First-principles data

Task: estimate the HSE06-D3(BJ)//r²SCAN+rVV10 result for H2 adsorbed on β-Si3N4(0001) with 6.0 OH and 6.0 NH per nm², carrying the product of O-H* + Ru(cymene)(chd) → O-Ru(cymene)(chd·H)* (1.50 nm² surface unit cell) (remark: not checked against measurements; the slab has a lower form).
Answer: E_ads of the molecule (negative = bound) -0.11 eV

Q: What does optB88-vdW//r²SCAN+rVV10 give for bis(ethylcyclopentadienyl)ruthenium adsorbed on a full inhibitor layer of 1,2-ethanedithiol (bound by ethanedithiol → C2H5S2* + ½ H2; 3.4 per nm²), less one molecule per cell, on clean TiN(100) surface (1.78 nm² surface unit cell) (remark: not checked against measurements; the reference layer relaxed to a lower form)?
A: The E_ads of the molecule (negative = bound) is -1.39 eV.

Task: estimate the r²SCAN+rVV10 result for H2O adsorbed on a full inhibitor layer of butylphosphonic acid (bound by BuPO3H2 + OH* → PC4H10O3* + H2O; 5.4 per nm²) on amorphous Al2O3 with 7.2 OH per nm² (1.11 nm² cell) (remark: this method missed its lab check on layers' densities and losses; one patch of a glass that a learned potential made; the reference surface relaxed to a lower form; the slab has a lower form).
Answer: E_ads of the molecule (negative = bound) -0.44 eV

Q: What does r²SCAN+rVV10 give for tricarbonyl(trimethylenemethane)ruthenium adsorbed on a full inhibitor layer of hexafluoroacetylacetone (enol) (bound by Hhfac → C5HO2F6* + ½ H2; 2.5 per nm²) on Ru (0001), bare (1.57 nm² surface unit cell) (remark: not checked against measurements)?
A: The E_ads of the molecule (negative = bound) is -0.49 eV.

Task: estimate the rev-vdW-DF2//r²SCAN+rVV10 result for Si2Cl6 adsorbed on a full inhibitor layer of butanethiol (bound by BuSH → C4H9S* + ½ H2; 6.1 per nm²) on W (110), bare (1.48 nm² surface unit cell) (remark: not checked against measurements).
Answer: E_ads of the molecule (negative = bound) -0.30 eV

Q: What does optB88-vdW//r²SCAN+rVV10 give for (cyclopentadienyl)tris(dimethylamido)hafnium adsorbed on alpha-cristobalite SiO2(101) with 4.9 surface NH2 sites/nm² (1.63 nm² surface unit cell) (remark: not checked against measurements; the slab has a lower form; the surface is metastable, as it has a lower form)?
A: The E_ads of the molecule (negative = bound) is -1.08 eV.

Q: What does optB88-vdW//r²SCAN+rVV10 give for tricarbonyl(trimethylenemethane)ruthenium adsorbed on a full inhibitor layer of butanethiol (bound by BuSH + F* → C4H9S* + HF; 4.2 per nm²), less one molecule per cell, on amorphous HfO2 slab terminated by 6.7 F per nm² (1.19 nm² surface unit cell) (remark: not checked against measurements; one patch of a glass that a learned potential made; the slab has a lower form)?
A: The E_ads of the molecule (negative = bound) is -0.95 eV.

Task: estimate the r²SCAN+rVV10 result for tris(tert-butoxy)(hydroxy)silane adsorbed on a full inhibitor layer of butanethiol (bound by BuSH → C4H9S* + ½ H2; 5.9 per nm²) on Mo (110), bare (1.54 nm² surface unit cell) (remark: not checked against measurements).
Answer: E_ads of the molecule (negative = bound) -0.64 eV

Q: What does rev-vdW-DF2//r²SCAN+rVV10 give for bis(ethylcyclopentadienyl)ruthenium adsorbed on a full inhibitor layer of (dimethylamino)trimethylsilane (bound by SiMe3(NMe2) → SiC5H14N* + ½ H2; 2.0 per nm²) on Cu (100), bare (1.01 nm² surface unit cell) (remark: not checked against measurements; crowded by its periodic images)?
A: The E_ads of the molecule (negative = bound) is -0.73 eV.

Task: estimate the r²SCAN+rVV10 result for MoCl5 adsorbed on Si0.5Ge0.5(100):OH,H with OH on Si and H on Ge in each dimer, alternating sides along the row (1.22 nm² surface unit cell) (remark: not checked against measurements; one random arrangement of the alloy).
Answer: E_ads of the molecule (negative = bound) -1.66 eV

Task: estimate the HSE06-D3(BJ)//r²SCAN+rVV10 result for MoCl5 adsorbed on fully H-covered 4H-SiC(0001) with one adatom on each top Si site (0.98 nm² surface unit cell) (remark: not checked against measurements; on the hexagonally stacked one of this polytype's two terraces).
Answer: E_ads of the molecule (negative = bound) -0.56 eV

Task: estimate the optB88-vdW//r²SCAN+rVV10 result for MoO2Cl2 adsorbed on a full inhibitor layer of butanethiol (bound by BuSH → C4H9S* + H*; 4.4 per nm²), less one molecule per cell, on unpassivated (010)-oriented NiSi (Pnma axes, with b the smallest lattice constant) (1.13 nm² surface unit cell) (remark: not checked against measurements; it binds more strongly between the inhibitors; the reference layer relaxed to a lower form; the slab has a lower form).
Answer: E_ads of the molecule (negative = bound) -0.74 eV

Task: estimate the rev-vdW-DF2//r²SCAN+rVV10 result for tricarbonyl(cycloheptatriene)molybdenum adsorbed on OH-terminated wz-CoO(0001), 5.7 bridge-bonded OH per nm², a model for cobalt's native oxide (1.40 nm² surface unit cell) (remark: not checked against measurements; includes a rearrangement of the surface; the adsorbed molecule has a nearly broken bond; this method nearly closes the oxide's gap).
Answer: E_ads of the molecule (negative = bound) -1.07 eV

Task: estimate the rev-vdW-DF2//r²SCAN+rVV10 result for HfCl4 adsorbed on a full inhibitor layer of trimethoxy(propyl)silane (bound by Si(nPr)(OMe)3 → SiC6H15O3* + ½ H2; 1.4 per nm²) on Co (0001), bare (1.47 nm² surface unit cell) (remark: not checked against measurements; the inhibitors move aside, over an unknown barrier).
Answer: E_ads of the molecule (negative = bound) -2.14 eV

Q: What does r²SCAN+rVV10 give for H2O adsorbed on a full inhibitor layer of ethanol (bound by EtOH + OH* → C2H5O* + H2O; 3.4 per nm²) on amorphous MoO3 with an OH density of 4.1 nm⁻², as a model of native Mo oxide (1.46 nm² surface unit cell) (remark: this method missed its lab check on layers' densities and losses; one patch of a glass that a learned potential made)?
A: The E_ads of the molecule (negative = bound) is -0.51 eV.

Task: estimate the r²SCAN+rVV10 result for tetrakis(tert-butoxo)hafnium adsorbed on amorphous Si2N2O surface model with NH2, OH and NH groups at respective areal densities of 1.7, 3.4 and 3.4 nm⁻² (1.18 nm² surface unit cell) (remark: not checked against measurements; a lower, reacted state exists; crowded by its periodic images; one patch of a glass that a learned potential made; the slab has a lower form).
Answer: E_ads of the molecule (negative = bound) -1.33 eV

Q: What does RPBE//r²SCAN+rVV10 give for H2 adsorbed on a full inhibitor layer of butanethiol (bound by BuSH + OH* → C4H9S* + H2O; 3.8 per nm²) on disordered RuO2 layer on Ru(0001), with 3.8 OH per nm² (a model of ruthenium's native oxide) (1.57 nm² cell) (remark: r2SCAN+rVV10 missed its lab check on layers' densities and losses; a structure isn't fully relaxed; its electronic state is in doubt; one patch of a glass that a learned potential made)?
A: The E_ads of the molecule (negative = bound) is 0.16 eV.

Q: What does rev-vdW-DF2//r²SCAN+rVV10 give for tetrakis(dimethylamido)hafnium adsorbed on a full inhibitor layer of acetic acid (bound by AcOH → C2H3O2* + ½ H2; 7.2 per nm²), less one molecule per cell, on bare Pt(111) (1.67 nm² cell) (remark: not checked against measurements; the inhibitors move aside, over an unknown barrier)?
A: The E_ads of the molecule (negative = bound) is -1.12 eV.

Q: What does rev-vdW-DF2//r²SCAN+rVV10 give for H2 adsorbed on hydroxylated monoclinic ZrO2 (-111) surface, 4.5 bridging OH/nm², with the reaction product of O-H* + MoO2Br2 → O-MoO2Br* + HBr (1.33 nm² surface unit cell) (remark: not checked against measurements)?
A: The E_ads of the molecule (negative = bound) is -0.15 eV.

Q: What does rev-vdW-DF2//r²SCAN+rVV10 give for tricarbonyl(trimethylenemethane)ruthenium adsorbed on a full inhibitor layer of (dimethylamino)trimethylsilane (bound by SiMe3(NMe2) → SiC5H14N* + ½ H2; 2.0 per nm²) on bare Rh(111) (0.99 nm² cell) (remark: not checked against measurements; its electronic state is in doubt; r2SCAN+rVV10's magnetism here may be an artefact)?
A: The E_ads of the molecule (negative = bound) is -0.66 eV.